Simulation summary

compound	symmetry	theory	result
Ba2BiCuO6	I4/mmm	r²SCAN	states at the Fermi level 0.056 per eV per atom
YCrTiO6	Cc	HSE06	sizes of the largest moments within atomic spheres (Cr) 0.92 μB
Tl2Y2Te3Se	P3m1	r²SCAN+rVV10	distance to the next valence band 0.54 eV
CsNaNpCl6	P-31c	r²SCAN+rVV10	nearest neighbours (Np–Cl) 2.61 Å; nearest neighbours (Na–Cl) 2.77 Å; nearest neighbours (Cs–Cl) 3.43 Å